Computed values

Compound, System, Theory, Remark, Wall energy (negative if stripes are preferred) [meV/Å], Peak polar displacement between the walls as a share of the uniform layer's
1L GeS (SnS-type) with a neutral 180° domain wall, "at +2% strain along the armchair axis with the other axis held, started between two rows, two walls per 6 cells", DFT-LDA, "not checked against measurements; the wall may be at a saddle, and functionals differ widely", 71.68, 0.92